Simulation summary

1. rhombohedral LaAlO3 (space group R-3c), Mg on Al's site next to a vacancy of Al: HSE06 hybrid DFT (remark: a level of Mg_Al–v_Al may be missing) binding energy of the complex for Fermi energy at mid-gap (energy released on pairing) -0.56 eV, binding energy of the complex for Fermi energy at the conduction band edge (energy released on pairing) -0.56 eV
2. alpha-quartz silicon dioxide, N on the O site paired with F on the O site: HSE06 hybrid DFT (remark: F_O–N_O(0) is lower with its parts further apart) binding energy of the complex for F_O^{•} + N_O′ → (F_O-N_O)^{×} (energy released on pairing) 1.58 eV
3. monoclinic HfO2 (space group P21/c), Ba on Hf's site next to C on O's site: PBE0 (remark: the host may rearrange around Ba_Hf–C_O(+6); Ba_Hf–C_O(+6) may not be converged; the host may rearrange around Ba_Hf(0); the host may rearrange around C_O(+6); C_O(+6) may not be converged) binding energy of the complex for Ba_Hf^{×} + C_O^{••••••} → (Ba_Hf-C_O)^{••••••} (energy released on pairing) 1.91 eV
4. monoclinic ZrO2 (space group P21/c), Ga on Zr's site next to Ga on Zr's site: PBE0 binding energy of the complex for Ga_Zr′ + Ga_Zr′ → (Ga_Zr-Ga_Zr)′′ (energy released on pairing) 0.04 eV